DFT results

Crystal; Space group; Case; Theory; Average outward movement of the atoms coordinating the defect site [angstrom]; Displacement d_max of the most displaced host atom [angstrom]
Al3P2Sb; Imm2, orthorhombic; neutral V(P) center, 54-site supercell; r²SCAN; -0.169; 0.421
V3N2; R-3c; neutral N vacancy, 40-atom cell; r²SCAN; -0.015; 0.123
Be3Nb; R-3m, rhombohedral; neutral V(Be) center (site 3 of 3), 48-site supercell; r²SCAN; -0.012; 0.227
Ba2Ag3In6; P31m, trigonal; neutral V(In) center (4-fold site), 33-site supercell; r²SCAN; -0.171; 0.353
melilite-type Ba2FeGe2O7; -; neutral V(Fe) center, 48-site supercell; r²SCAN; 0.324; 0.351
BaCoO3; R-3m, rhombohedral; neutral V(Ba) center (19-fold site), 30-site supercell; r²SCAN; 0.001; 0.248
SrCaHgP2; Cmc21, orthorhombic; neutral Ca(Sr) center, 30-site supercell; r²SCAN; -0.052; 0.088
PtPd4Cu3; Pmma, orthorhombic; neutral Pd(Pt) center, 32-site supercell; r²SCAN; 0.002; 0.010
In5GaP3As3; Cm, monoclinic; neutral V(In) center (site 3 of 5), 36-site supercell; r²SCAN; -0.212; 0.301
ScIn2Al2N5; Cm, monoclinic; neutral In(Al) center (site 2 of 2), 30-site supercell; r²SCAN; 0.128; 0.164
ScCd3InO6; R3m, rhombohedral; neutral V(Sc) center, 44-site supercell; r²SCAN; 0.548; 1.346
GaAl2BAs4; Pmm2; neutral As-on-Al antisite, 64-atom cell; r²SCAN; 0.144; 0.187